First-principles data

Q: What does DFT-r2SCAN give for rhombohedral FrRb₂Ag₃P₂ (No. 166)?
A: The lattice parameter a is 6.208 Å, the c lattice constant is 21.46 Å, the crystallographic density D_x is 5.422 g/cc and the mean nearest-neighbor separation is 2.898 Å.